compound  symmetry  system  functional  remark  average volume per atom [Å^3/atom]
Ca2LaRuO6  R-3  -  r2SCAN  not the ground state  14.0
ZnSiN2  P3m1  +0.8% uniaxial strain parallel to [1-100]  PBEsol  -  10.5
Ag2Cu3Se4  P-43m  (001)-plane biaxial strain: -0.8%  PBEsol  -  21.0
HfNbTi2O8  Cmm2  +1% uniaxial strain parallel to [100]  MACE-MPA-0 (machine-learned potential)  -  11.8